A hydrogen–hydrogen defect pair (H<sub>i</sub>–H<sub>i</sub>) in c-Si (charge 0, nearly D2d symmetry, local vibrational mode: the highest of 4, mainly a stretch of H-H) was studied in PBEsol at r²SCAN's lattice, where its harmonic wavenumber for a supercell of 64 lattice sites with single-k-point sampling equals 3452 1/cm.
The band of the bend of OH bonded to Si (mixed with the bend of OH bonded to Hf and Si; Si-O stretch of OH bonded to Si; the 2nd highest in wavenumber of 3 such; one mode per cell) at the reacting site after the step O-H* + Hf(OMe)4 → O-Hf(OMe)3* + MeOH on α-cristobalite SiO<sub>2</sub>(101) slab bearing 4.9 single silanols (≡Si-OH) per square nanometer of surface (1.6 nm² cell) was studied in r²SCAN+rVV10 (remark: such values missed their lab check in r2SCAN+rVV10; the product may have lower forms), where its band position (harmonic approximation) equals 1003 1/cm.